Computed values

formula; space group; method; E_f [eV/atom]
LiCu2P2; I4/mmm; DFT-PBE; -0.33